Crystal, Space group, System, Functional, Remark, Result
hexagonal lithium niobium oxide LiNbO2, P63/mmc, "ε = -3% along [11-20], all other strain components zero", r2SCAN+D3(BJ)-ATM, -, "wavenumber of the lowest-lying optical phonon at the Brillouin zone centre (negative if imaginary) 76.78 cm-1; relative permittivity εr (electronic contribution, averaged over directions) 8.155; orientationally averaged refractive index in the long-wavelength limit 2.856"
orthorhombic MgZnSSe, Pmm2, pressure: 1 GPa, HSE, -, calculated Eg^dir 3.242 eV
monoclinic In3GaS4Te2, Cm, -, LDA, doubtful, harmonic mean of the directional hole effective masses 2.048 m₀
tetragonal barium titanium nitride BaTiN2, I-42d, pressure: 5 GPa, r²SCAN, -, lattice parameter a 5.744 Å; c lattice constant 7.883 Å; ρ 5.444 g/cm³; mean NN distance 2.111 Å; min. Ti–1NN distance 1.905 Å; longest Ti–X distance (X = first-shell neighbor) 1.905 Å
trigonal Hf3TiC2Si2, P3m1, -, PET-OMat-S (machine-learned potential), -, formation energy per atom -0.80 eV atom⁻¹
Ruddlesden-Popper Ba2ZrO4, I4/mmm, -1% uniaxial strain along [100], r²SCAN, -, wavenumber of the lowest-lying optical phonon at the Brillouin zone centre (negative if imaginary) 83.81 cm-1; lattice thermal conductivity (κxx + κyy + κzz)/3 at 300 K 4.104 W/m-K; phonon thermal conductivity κph in the plane normal to c at 300 K 4.474 W/m-K; c-axis lattice thermal conductivity at 300 K 3.364 W/m-K; Tr(κL)/3 at 300 K with zero isotopic mass variance 4.122 W/m-K
monoclinic Ti2BiSbAs2, Cm, -, GGA-PBEsol, -, D(E) averaged from about 0.4 eV below to about 0.4 eV above EF 0.377 states/eV per atom; ω_max(Γ) of the simulation cell 308.9 cm-1; excess enthalpy over a mechanical mixture of Fmm2 Ti2BiSb3 and Fmm2 Ti2BiAs3 9.740 meV/atom
Ba2MgCdGa6, C222, -, r²SCAN, -, calculated E_gap 0.00 eV
Na2ScInBr6, R3, -, r²SCAN, -, ρ 3.588 g/cm³; mean NN distance 2.768 Å; lattice parameter a 7.360 Å; c lattice constant 20.28 Å; mean distance d_avg of the 6 nearest atoms from the Na site 2.985 Å
rhombohedral SrCO3, R3m, -, GGA-PBEsol, -, me* 0.81 m₀
tetragonal gold bromide AuBr, I41/amd, -, GLLB-SC, -, calculated E_gap 3.44 eV
FeCo4Pd, P3m1, on the lattice of FeCo4Ni, r²SCAN, -, magnetic moment per atom 1.69 μB/atom